IrAl-on-IrAl(110) ALD (thermal, Al/Ir-terminated starting surface, IrH(PF3)4 → Al(CH3CH(CH2)CH3)3), doses: 10 Pa for 2 s then 100 Pa for 10 s, with 5 s purges
functional: a mean-field microkinetic model on rev-vdW-DF2 (worse than guessing on published processes)
remark: this model missed its lab check; growth from the precursor alone may be false; the cycles deposit an excess of the co-reactant's metal, with solid C favoured; the co-reactant alone keeps depositing its own metal
net growth per cycle of aluminum at a deposition temperature of 400 °C: 4.2 atoms/nm²
net growth per cycle of iridium at a deposition temperature of 400 °C: 0.00 atoms/nm²

thermal ALD of RhAl on Al/Rh-terminated RhAl(110) from [RhCl(CO)2]2, then Al(CH3CH(CH2)CH3)3, doses: 10 Pa for 2 s then 100 Pa for 10 s, with 5 s purges
functional: a mean-field microkinetic model on rev-vdW-DF2 (worse than guessing on published processes)
remark: this model missed its lab check; growth from the precursor alone may be false; the model has no sink for the precursor's carbon, so any that stays limits growth; unlimited, CVD-like growth from an endless supply of gas, off the film's composition, with solid C favoured; the amount may depend on the film's assumed reach; the co-reactant alone keeps depositing its own metal
net growth per cycle of aluminum at a deposition temperature of 300 °C: 120 atoms/nm²
net growth per cycle of rhodium at a deposition temperature of 300 °C: 37 atoms/nm²

thermal ALD of CoAl on Al/Co-terminated CoAl(110) from CoCp(CO)2, then Al(N(CH3)2)3, then H2, doses: 10 Pa for 2 s then 100 Pa for 10 s then 100 Pa for 10 s, with 5 s purges
functional: a mean-field microkinetic model on r²SCAN+rVV10//rev-vdW-DF2 (worse than guessing on published processes)
remark: this model missed its lab check; the model has no sink for the precursor's carbon, so any that stays limits growth; the slab's lower magnetic state isn't used; self-limited growth, off the film's composition
net growth per cycle of aluminum at a deposition temperature of 400 °C: 0.035 atoms/nm²
net growth per cycle of cobalt at a deposition temperature of 400 °C: 4.0 atoms/nm²

RuAl film grown by thermal ALD from sequential Ru3(CO)12 and Al(CH3)3 exposures, in that order, on Al-terminated RuAl(100), doses: 10 Pa for 2 s then 100 Pa for 10 s, with 5 s purges
functional: a mean-field microkinetic model on RPBE//rev-vdW-DF2 (worse than guessing on published processes)
remark: this model missed its lab check; growth from the precursor alone may be false; the model has no sink for the precursor's carbon, so any that stays limits growth; no growth of RuAl, with solid C favoured; that may be false, as this functional puts deposition too far uphill
net growth per cycle of aluminum at a deposition temperature of 100 °C: 0.00 atoms/nm²
net growth per cycle of ruthenium at a deposition temperature of 100 °C: 0.00 atoms/nm²
net growth per cycle of aluminum at a deposition temperature of 200 °C: 0.00 atoms/nm²
net growth per cycle of ruthenium at a deposition temperature of 200 °C: 0.00 atoms/nm²
net growth per cycle of aluminum at a deposition temperature of 300 °C: 0.00 atoms/nm²
net growth per cycle of ruthenium at a deposition temperature of 300 °C: 0.00 atoms/nm²

thermal ALD of CuAl2 on Al-terminated θ-CuAl2(001) from [Cu(iPr-amd)]2, then Al(C2H5)3, doses: 10 Pa for 2 s then 100 Pa for 10 s, with 5 s purges, iPr-amd: N,N'-diisopropylacetamidinate
functional: a mean-field microkinetic model on RPBE//rev-vdW-DF2 (worse than guessing on published processes)
remark: this model missed its lab check; the precursor already loosens a ligand as it lands; the model has no sink for the precursor's carbon, so any that stays limits growth; saturation is unsure, as dense layers rebuild the surface; no growth of CuAl2, with solid C favoured; that may be false, as this functional puts deposition too far uphill
net growth per cycle of aluminum at a deposition temperature of 200 °C: 0.00 atoms/nm²
net growth per cycle of copper at a deposition temperature of 200 °C: 0.00 atoms/nm²

thermal ALD of TiAl on Al-terminated γ-TiAl(110) from TiBr4, then Al(N(CH3)2)3, then H2, doses: 10 Pa for 2 s then 100 Pa for 10 s then 100 Pa for 10 s, with 5 s purges
functional: a mean-field microkinetic model on optB88-vdW//rev-vdW-DF2 (worse than guessing on published processes)
remark: this model missed its lab check; saturation is unsure, as dense layers rebuild the surface; no growth of TiAl, with solid TiC favoured; that may be false, as this functional puts deposition too far uphill; not yet steady
net growth per cycle of aluminum at a deposition temperature of 400 °C: -0.018 atoms/nm²
net growth per cycle of titanium at a deposition temperature of 400 °C: 0.00 atoms/nm²

thermal ALD of NiAl on Al/Ni-terminated NiAl(110) from Ni(Me-amd)2, then Al(CH3CH(CH2)CH3)3, doses: 10 Pa for 2 s then 100 Pa for 10 s, with 5 s purges, Me-amd: N,N'-dimethylacetamidinate
functional: a mean-field microkinetic model on optB88-vdW//rev-vdW-DF2 (worse than guessing on published processes)
remark: this model missed its lab check; growth from the precursor alone may be false; the precursor already loosens a ligand as it lands; the model has no sink for the precursor's carbon, so any that stays limits growth; unlimited, CVD-like growth from an endless supply of gas, off the film's composition, with solid C favoured
net growth per cycle of aluminum at a deposition temperature of 200 °C: 0.31 atoms/nm²
net growth per cycle of nickel at a deposition temperature of 200 °C: 23 atoms/nm²
net growth per cycle of aluminum at a deposition temperature of 300 °C: 9.4 atoms/nm²
net growth per cycle of nickel at a deposition temperature of 300 °C: 5200 atoms/nm²
net growth per cycle of aluminum at a deposition temperature of 400 °C: 510 atoms/nm²
net growth per cycle of nickel at a deposition temperature of 400 °C: 58000 atoms/nm²

thermal ALD of Al3Ti on Al-terminated Al3Ti(110) from TiCpCl3, then AlH3(N(CH3)3), doses: 10 Pa for 2 s then 100 Pa for 10 s, with 5 s purges
functional: a mean-field microkinetic model on RPBE//rev-vdW-DF2 (worse than guessing on published processes)
remark: this model missed its lab check; the model has no sink for the precursor's carbon, so any that stays limits growth; the cycles deposit an excess of the co-reactant's metal; the co-reactant alone keeps depositing its own metal
net growth per cycle of aluminum at a deposition temperature of 100 °C: 320000 atoms/nm²
net growth per cycle of titanium at a deposition temperature of 100 °C: 0.00 atoms/nm²
net growth per cycle of aluminum at a deposition temperature of 200 °C: 1.7e+06 atoms/nm²
net growth per cycle of titanium at a deposition temperature of 200 °C: 0.00 atoms/nm²
net growth per cycle of aluminum at a deposition temperature of 300 °C: 1.6e+06 atoms/nm²
net growth per cycle of titanium at a deposition temperature of 300 °C: 0.00 atoms/nm²

thermal ALD of Al3Ta on Al-terminated Al3Ta(110) from TaCp(CO)4, then AlCl3, then H2, doses: 10 Pa for 2 s then 100 Pa for 10 s then 100 Pa for 10 s, with 5 s purges
functional: a mean-field microkinetic model on r²SCAN+rVV10//rev-vdW-DF2 (worse than guessing on published processes)
remark: this model missed its lab check; the model has no sink for the precursor's carbon, so any that stays limits growth; saturation is unsure, as dense layers rebuild the surface; no growth of Al3Ta, with solid TaC favoured; that may be false, as this functional puts deposition too far uphill
net growth per cycle of aluminum at a deposition temperature of 100 °C: 0.00 atoms/nm²
net growth per cycle of tantalum at a deposition temperature of 100 °C: 0.00 atoms/nm²
net growth per cycle of aluminum at a deposition temperature of 200 °C: 0.00 atoms/nm²
net growth per cycle of tantalum at a deposition temperature of 200 °C: 0.00 atoms/nm²

ABC-type thermal ALD of Al3Sc on Al/Sc-terminated Al3Sc(111) (A = Sc(Me-amd)3, B = Al(CH3)2Cl, C = H2), doses: 10 Pa for 2 s then 100 Pa for 10 s then 100 Pa for 10 s, with 5 s purges, Me-amd: N,N'-dimethylacetamidinate
functional: a mean-field microkinetic model on optB88-vdW//rev-vdW-DF2 (worse than guessing on published processes)
remark: this model missed its lab check; the precursor already loosens a ligand as it lands; the model has no sink for the precursor's carbon, so any that stays limits growth; saturation is unsure, as dense layers rebuild the surface; no growth of Al3Sc, with solid AlN favoured; that may be false, as this functional puts deposition too far uphill; not yet steady
net growth per cycle of aluminum at a deposition temperature of 200 °C: 0.0067 atoms/nm²
net growth per cycle of scandium at a deposition temperature of 200 °C: 0.00 atoms/nm²